Crystal & Case & Functional & Remark & Result \\
\hline
(101)-oriented α-cristobalite SiO$_2$ with 4.9 single surface silanol groups per square nanometer & etch step (*O)3HfF + H2O(g) → (*O)2HfF(OH)···*OH (H2O adding across the Hf-O back bond; Hf in place of the reacting Si atom), periodic slab with a lateral area of 1.63 nm² & HSE06-D3(BJ)//r²SCAN+rVV10 with a ωB97M-V cluster correction & r2SCAN+rVV10 missed its lab check on barriers & ΔE‡ relative to the adsorbed reactants 0.94 eV; energy of the transition state with respect to the infinitely separated reactants -0.17 eV; E$_a$,rev 0.20 eV \\
Si(100)(2×1)-H, one H atop each dimer atom & etch step (*O)2(*SiH)SiH + HCl(g) → (*O)2SiHCl + *SiH2 (HCl breaking the Si-Si dimer bond; O inserted in two of its back bonds), lateral cell area of 1.18 nm² & r²SCAN+rVV10 & this method missed its lab check on barriers & intrinsic barrier from the adsorbed state 1.15 eV; E$_{TS}$ − E$_{separated}$ reactants 1.03 eV; reverse reaction barrier 2.54 eV; effective activation energy E$_a$,eff (largest uphill climb from any state to a later one) 1.15 eV \\